Simulation summary

Compound & Space group & Method & V/N [Å³ per atom] \\
\hline
PbTa$_{2}$ & No. 139 & DFT (LDA) & 19 \\
IrCo$_{2}$Si$_{3}$ & No. 123 & DFT-HSE06 & 11 \\